Calculated properties

crystal; symmetry; method; bulk modulus [GPa]
rhombohedral Mg2Cd3S2Se3; R3m; PET-OMAD-S (machine-learned potential); 52
tetragonal CaGeTe2; P4/mmm; DFT-LDA; 53
tetragonal Hf5Ag; P4/mmm; GGA-PBEsol; 114
tetragonal TiCu3; P4/mmm; GGA-PBEsol; 147
rhombohedral Cs3Na3P2; R-3m; PET-OMat-S (machine-learned potential); 11
tetragonal HfTi2Ru3; P4/mmm; HSE06 hybrid DFT; 231
rhombohedral RbInO2; R3m; MACE-MPA-0 (machine-learned potential); 82
tetragonal Ga2SiTe; I-42d; GGA-PBEsol; 56